Computed values

the CaAgSb (100) surface (#62) was studied in r²SCAN+rVV10, where its surface energy equals 0.90 J/m². Within r2SCAN meta-GGA, TiTaMo (#107) is found to have a volume per atom of 16.7 Å^3/atom. YNiP2 (#119) was studied in r2SCAN meta-GGA, where its ρ_calc equals 5.25 g/cc, its energy above the convex hull of competing phases equals 34 meV per atom, its atomization energy per atom equals 5.04 eV/atom and its total density of states (TDOS) at EF equals 0.31 per eV per atom. Within r2SCAN meta-GGA, the V7W2Mo2 (40-3) surface (#12) is found to have a surface energy of 2.83 J/m². AgZnInTe3 (#20) was studied in HSE06 hybrid DFT, where its theoretical band gap Eg equals 1.27 eV. Within r2SCAN meta-GGA, NbMnSi (#189) is found to have a net magnetic moment μ of 0.00 μB per atom. Fe2Ni (#164) was studied in PBEsol+DMFT at 600 K with a fixed double counting, where its share of the density of states projected onto magnetic ions at the poorer gap edge in dynamical mean-field theory (0 if there is no gap or a wide band sets it) equals 0.00 %. Be2SnGeP4 (#82) was studied in HSE06 hybrid DFT, where its theoretical band gap Eg equals 1.62 eV.